Simulation summary

When tetragonal BaTiO3(110) on a Sb2S3(100) substrate is calculated with r²SCAN+rVV10, the separation work is 0.60 J m-2, the smallest cross-interface atomic separation is 2.89 angstrom and the dipole potential step across the interface is -0.04 eV.